## threefold F beside Sn in polar HfO2 at Δμ(O) = −2 eV
VASP (HSE06 single points, Freysoldt) results
remark: Fermi level 2 eV below the conduction edge
formation energy: 1.58 eV